DFT results

When AlTe [Fm-3m] is calculated with vdW-DF-C09, the atomic volume is 25.2 Å³/atom.
We ran RPA@r2SCAN on CaLa2ZrO6 (calcium lanthanum zirconium oxide) [R-3, #148] (remark: doubtful: it includes the strain energy of another functional's geometry) and found that its ΔEf is -3.56 eV atom⁻¹.
We ran PET-OMat-S (machine-learned potential) on Mg3 N1 Sb1 [Pm-3m, #221] (under 2 GPa) and found that its atomic volume is 16.4 Å³/atom.
When the Mn-Ru-Bi compound MnRu2Bi [Fm-3m, #225] is calculated with HSE06, the atomic volume is 15.8 Å³/atom.
We ran HSE06 on NaScS2 [R-3m] (on the lattice of NaAlS2) and found that its theoretical direct band gap is 3.476 eV.
We ran HSE06 on AgBa2TlI6 (silver barium thallium iodide) [R3, #146] and found that its theoretical VBM–CBM gap is 3.57 eV.
We ran LDA on Hg3ZnTe4 (mercury zinc telluride) [I-42m, #121] (remark: without LO-TO splitting) and found that its highest phonon wavenumber at q = 0 (without LO–TO splitting) is 182 1/cm.
We ran SevenNet-l3i5 (machine-learned potential) on AlSe [Immm] and found that its highest Gamma-point phonon wavenumber of the calculated cell is 285.8 1/cm.
We ran HSEsol on Al2ZnSnN4 [Pm] (on the lattice of Sc2ZnSnN4) and found that its theoretical direct band gap is 1.643 eV.
We ran OFR2 on the Mn-Cu-Pt-Au compound MnCuPtAu [Pmmm, #47] (with the lattice vectors of MnIrPtAu) and found that its mean density of states in a window of roughly ±0.4 eV centred on EF is 0.307 states/eV per atom and its maximum local spin moment is 4.079 Bohr magnetons.
We ran SevenNet-0 (machine-learned potential) on SrCaSe4 (strontium calcium selenide) [P2/c, #13] and found that its ΔEf is -1.29 eV atom⁻¹.
We ran LDA on the Y-Cu compound Y3Cu [P4/mmm, #123] and found that its atomic volume is 24.5 Å³/atom.
When Br3 H4 N1 Sn1 [R3, #146] is calculated with GAM, the ΔEf is -0.70 eV atom⁻¹.
We ran HSE06 on WMoNi2 [Pm] and found that its theoretical VBM–CBM gap is 0.00 eV.
When Al1 As2 B2 P1 [Imm2, #44] is calculated with GW (G0W0 from PBE), the theoretical VBM–CBM gap is 1.23 eV.
When the Y-Ti-Mn compound YTi2Mn3 [P4/mmm, #123] (with the lattice vectors of YTi2Ru3) is calculated with LDA, the magnetization M is 0.63 Bohr magnetons per atom.